Simulation summary

formula, symmetry, functional, ε_inf, RI, birefringence δ, sub-bandgap reflectance, electronic contribution to the polarizability [Å³ per formula unit]
MgCdTeSe, "Cc, no. 9", HSE06 hybrid DFT, 5.52, 2.35, 0.006, 0.162, 17.4